Simulation summary

At the r²SCAN level, a Zn atom (neighbours O at 1.97, 1.98, 2.01 and 2.04 Å; H at 1.82 Å; nearest metal Zn at 2.82 Å; 1.82 Å from the defect) at interstitial H (charge 0; as H on metal; nearest metals Zn at 1.8 Å, Zn at 1.8 Å, Zn at 2.7 Å, Zn at 2.9 Å and Zn at 2.9 Å) in non-crystalline Ga-Zn oxide of metal composition Ga:Zn = 1:5 (remark: a learned potential made the glass; the isotropic part lacks core polarization; this form is never the stable one in HSE06) shows an A_iso(⁶⁷Zn) of -45.5 MHz, a ⁶⁷Zn hyperfine coupling Axx (smallest-magnitude principal value) of -31.4 MHz, an intermediate-magnitude principal value of the ⁶⁷Zn hyperfine tensor of -43.3 MHz and a principal ⁶⁷Zn hyperfine coupling constant of largest magnitude of -61.8 MHz.